According to HSE06 ΔSCF on r²SCAN geometries, the N–P complex ($\mathrm{N_{O}}$–$\mathrm{P_{Si}}$) in zircon-type ZrSiO$_{4}$ (charge 0, atom: N with 1 P at 1.56 Å and 2 Zr at 2.12 to 2.23 Å, part of the defect) (remark: such values missed their lab check) has a N 1s XPS chemical shift vs. N on the O site (q = -1) of 1.20 eV.
According to harmonic transition-state theory on optB88-vdW//rev-vdW-DF2, the reaction MoH2(EtCp)2* → MoH(EtCp)2* + H* on Mo(110) precovered with 9.1 CO per nm² (1.75 nm² cell) (remark: the same calculation in rev-vdW-DF2 missed its lab check on clean surfaces' barriers; may be too fast, as any rise to the separated fragments isn't counted) has a log10 of the unblocked reaction probability per gas-surface encounter at 300 °C (no blocking by the layer) of 0.0.
At the ωB97X-D3(BJ) level, the product complex of the gas-phase ligand exchange RhCl(CO)2 + BBr3 → RhBr(CO)2 + BBr2Cl (singlet) shows a ΔS(298 K, 1 bar) relative to separated reactants of -179.1 J/(mol K), a bond length d_Rh–Br of the additional bond between the two reacting species of 2.48 Å, a Rh-Br MBO (additional reactant–reactant bond) of 0.55 and a Hirshfeld partial charge summed over the first reactant's atoms of 0.10 e.
According to optB86b-vdW, a single ZrS$_{2}$ sheet placed on a single polar sheet of CuBiP$_{2}$S$_{6}$ (√3×√3 on 1×1 cells, rotated by 30°, the polar layer strained to fit, the polar layer's dipole away from ZrS2, which lies on its side without the Cu) (remark: not checked against measurements) has a valence band discontinuity (E$_{v}$ of ZrS$_{2}$ minus E$_{v}$ of the polar layer) of -0.150 eV, a ZrS$_{2}$ VBM vs. vacuum below the polar layer of -6.217 eV, a CBM of ZrS$_{2}$ relative to the CBM of the polar layer of -1.019 eV and a ZrS$_{2}$ CBM referenced to the vacuum level on the polar-layer side of -5.091 eV.
At the GGA-PBEsol level, the solute In on the (111) surface of Al (space group Fm-3m) (unreconstructed, with the B step (close-packed, with a triangular microfacet), on the vicinal (332) surface with terraces 13.1 Å wide, one In per 8.5 Å of step, relative to In in place of a top-layer Al atom in the terrace's middle) (remark: not checked against measurements) shows a site energy for substitution of a step-edge Al atom of -0.27 eV, a site energy for substitution of a top-layer Al atom at the foot of the step of 0.33 eV, a site energy of the solute adsorbed at the step, with a bulk reservoir for the extra aluminum atom of -0.22 eV and a terrace adatom site energy E$_{site}$ (bulk reference for the extra host Al atom) of 0.29 eV.
According to rev-vdW-DF2, the reaction Ir(C2H4)2(acac)(g) + 13/2 H2(g) → Ir(s) + 2 CO(g) + 7 CH4(g) (acac: acetylacetonate) (remark: this method missed its lab check, putting depositions too far uphill) has an E$_{elec}$(products) − E$_{elec}$(reactants) of -5.01 eV, a ΔG$_{rxn}$ (200 °C, each gas at 1 bar) of -5.90 eV, a ΔG$_{rxn}$ (300 °C, each gas at 1 bar) of -6.22 eV and a ΔG$_{rxn}$ (400 °C, each gas at 1 bar) of -6.51 eV.
At the detailed balance with unit sticking on r²SCAN+rVV10//rev-vdW-DF2 level, Al(CH$_{3}$)ClI adsorbed on Al/Cu-terminated η2-CuAl(001) (axes b < c < a) (remark: the same calculation in rev-vdW-DF2 missed its lab check on binding energies) shows a log10 k$_{des}$(200 °C) in s⁻¹ of -6.0, a log10 k$_{des}$(300 °C) in s⁻¹ of -1.9 and a log10 k$_{des}$(400 °C) in s⁻¹ of 0.9.
According to HSE06, an added N atom (bonded to 1 Zr at 1.95 Å and 2 Hf at 2.00 to 2.59 Å; 0.8 Å into the orthorhombic Hf0.5Zr0.5O2 from the interface) at an O vacancy with added N (charge -1; 0.8 Å into the orthorhombic Hf0.5Zr0.5O2 from the interface) in a stack of orthorhombic Hf0.5Zr0.5O2(100) on amorphous SiO2 (remark: one small model of the interface; the alloy is an ordered stand-in) has a N IAO charge (ground state) of -0.86 e.
According to HSE06, an added C atom (bonded to 3 H at 1.08 to 1.09 Å and 1 O at 1.42 Å; 4.8 Å into the amorphous SiO2 from the interface) at an O dangling bond (backed by one Si) with added CH3 (charge 0; 4.8 Å into the amorphous SiO2 from the interface) in a stack of SiO$_{2}$-covered Si(001) (remark: one small model of the interface) has a C IAO charge (ground state) of -0.26 e.
At the DD-r²SCAN level, Cr on Hf's site in HfZrO4 (space group Pc) (net spin 3 μB at charge -1 and 4 μB at charge -2) (remark: such barriers missed their lab check, and real ones can be far lower) shows a Marcus barrier for electron capture in charge state -1 of 0.01 eV.
At the HSE06 level, Ca on Al's site in GaAl7N8 (space group Cm) (an ordered alloy, on the 2a site with 4 N neighbours at a mean 1.90 Å) (remark: a lower state may be missing; not checked against measurements) shows an emission FWHM at 300 K for electron capture in charge state 0 of 0.60 eV.
According to r²SCAN, ZrO$_{2}$:Ga (Pca2₁, 6.25% cation-site substitution, 1.56% of O sites vacant for charge balance) ((001) film at -2% biaxial strain, one quasi-random Zr30Ga2O63 cell, uniform polarization reversal with the polar and spacer layers swapping roles) (remark: the same calculation in r2SCAN+rVV10 missed its lab check; probably an upper bound; real films switch at far lower fields) has an E$_{c}$,int from the path's maximum slope, forward direction of 7.1 MV/cm and a homogeneous-switching coercive field from the path's steepest slope, backward of 3.9 MV/cm.
At the HISS level, a substitutional Os impurity at the Ti site ($\mathrm{Os_{Ti}}$) in tetragonal SrTiO$_{3}$ (space group I4/mcm, tetragonal) (net spin 3 μB at charge +1 and 2 μB at charge 0) (remark: depends on the cell's size; may include a distortion of the host itself; such values missed their lab check) shows a PL band width W(0 K) for hole capture by the 0 state of 0.59 eV.
At the LAK ΔSCF on r²SCAN geometries level, an O atom (bonded to 1 Si at 1.61 Å and 1 Ti at 1.96 Å with an angle of 130°; 2.4 Å from the defect's centre; 2.0 Å into the amorphous SiO2 from the electrode's outer plane) at an O vacancy (2.0 Å into the amorphous SiO2 from the electrode's outer plane) in a stack of TiN(001)/a-SiO$_{2}$/TiN(001) (+1.7 O/nm²) (remark: atoms' shifts narrowly missed their lab check; one small model of the interface; the shift's zero is unsure by a few tenths of an eV) shows a ΔBE(O 1s) vs. the defect-free a-SiO$_{2}$ average at 3–5.5 Å from the metal of -2.21 eV.
According to r²SCAN, Si$_{3}$Ge:Zn (P-4m2, [Zn] = 7.5×10²⁰ cm⁻³, 6.25% of Ge sites) (ordered alloy, periodic array of neutral dopants, at the undoped r2SCAN lattice, no spin-orbit coupling) (remark: not checked against measurements) has a penetration of the Fermi level into the valence band of the impurity-free host with as many holes in a uniform negative background of 0.427 eV.
According to r²SCAN+rVV10, a C atom (bonded to 2 C and 2 Co) of intact adsorbed dicobalt hexacarbonyl tert-butylacetylene on clean (100) facet of the cubic polymorph of TaN (distorted structure) (coverage 0.65 per nm²) (remark: the thin slab distorts; the surface is metastable, as it has a lower form; a lower magnetic state wasn't used; partly dissociated, with a bond stretched by over 18%) has a d$_{min}$(C–C) of 1.32 Å, a longest C–C bond length of 1.51 Å, a C–Co bond length of 2.06 Å and a perpendicular height above the outermost heavy atom of the adsorbate-free substrate of 3.8 Å.